Computed values

| compound | space group | system | theory | result |
|---|---|---|---|---|
| Na2Sc2PaS6 | C2/m | - | r2SCAN shifted to the HSE06 gap | real part of the refractive index at 589 nm with the electric field 5° off the a axis 2.04; refractive index along the b axis at 589 nm 2.10; refractive index approximately perpendicular to (001) at a wavelength of 589 nm 2.15 |
| Cu2O(SO4) (copper oxysulfate) | Pnnm | - | r2SCAN+U | average Bader volume of Cu 10.6 Å^3; average Bader volume of S 3.5 Å^3; average Bader volume of O 14.2 Å^3 |
| La2Ni3RuGe4 | P-4m2 | - | r²SCAN | imaginary part of the dielectric constant due to interband transitions at 3 eV 11; imaginary part of the dielectric constant due to interband transitions at 5 eV 8.8 |
| Y3ReO8 | P2_1/c | - | r²SCAN | n-type DOS effective mass 3.1 m₀; conduction band effective density of states Nc at 300 K 1.4e+20 cm^-3; energy distance from the lowest conduction band to the next 0.04 eV; hole effective mass 10 m₀; DOS effective mass m*_DOS (holes) 11 m₀; NV (300 K) 9e+20 cm^-3 |
| Ba3Au2 | R-3c | - | r²SCAN | average Bader volume of Ba 39.9 Å^3; average Bader volume of Au 50.7 Å^3 |
| Sr2GaAsTe5 | Cmc2_1 | - | r2SCAN+rVV10 | mass per unit volume 5.59 g/cm^3 |
| Cu2AuF6 | C2/c | - | r2SCAN+U | minimum Cu–F interatomic distance 1.86 Å; minimum Au–F interatomic distance 2.08 Å |
| Tl3Fe2PaO6 | P-3m1 | - | r2SCAN+U | number of electrons in occupied 6d states per Pa atom 1.7; mean energy of the filled protactinium 6d states measured from the valence band edge -4.05 eV; number of electrons in occupied 5f states per Pa atom 1.5; mean energy of the filled protactinium 5f states measured from the valence band edge -2.28 eV; number of electrons in occupied 2p states per O atom 4.9; mean energy of the filled oxygen 2p states measured from the valence band edge -2.58 eV |
| Ba6Ca2RuIr3O18 | Cm | - | r²SCAN | minimum Ru–O interatomic distance 1.87 Å; minimum Ir–O interatomic distance 1.88 Å; minimum Ca–O interatomic distance 2.21 Å; minimum Ba–O interatomic distance 2.83 Å |
| La6Co2Sb | Immm | antimony-121 Mössbauer spectra | r²SCAN | ⟨δ⟩ relative to InSb 0.93 mm/s |
| Tl2Nb6VCl18 | R-3 | - | r2SCAN+U | G 19.2 GPa; elastic modulus 48.2 GPa; negative ratio of transverse to axial strain 0.25; mass per unit volume 4.44 g/cm^3; K 32.3 GPa; elastic anisotropy (universal index) 0.38 |
| LaPd9Au3 | C2/m | - | r²SCAN | intraband plasma frequency 3.16 eV; Fermi velocity vF (rms) 2.82 ×10⁵ m/s; λ × ρ0 16.6 ×10⁻¹⁶ Ω m²; minimum unscreened plasma frequency 2.83 eV; largest intraband plasma frequency 3.67 eV; ρ × λ (best axis) 13.4 ×10⁻¹⁶ Ω m² |
| Y2PdGeSi | C2/m | - | r²SCAN | N(EF) 0.37 per eV per atom |
| LaRh2Cu2B | Cmm2 | - | r²SCAN | average Bader volume of La 20.1 Å^3; average Bader volume of Rh 17.1 Å^3; average Bader volume of Cu 13.9 Å^3; average Bader volume of B 7.6 Å^3 |
| Ca2ScPt4Al3 | P-4m2 | - | r²SCAN | intraband plasma frequency 3.47 eV; Fermi velocity vF (rms) 3.99 ×10⁵ m/s; λ × ρ0 17.5 ×10⁻¹⁶ Ω m²; minimum unscreened plasma frequency 2.00 eV; largest intraband plasma frequency 4.01 eV; ρ × λ (best axis) 13.1 ×10⁻¹⁶ Ω m² |
| C18H18CuN8O16 | P-1 | - | r2SCAN+rVV10 | NV (300 K) 1.4e+20 cm^-3; splitting between the top valence band and the next same-spin band 0.29 eV; magnitude of the VBM offset between spin channels 0.21 eV |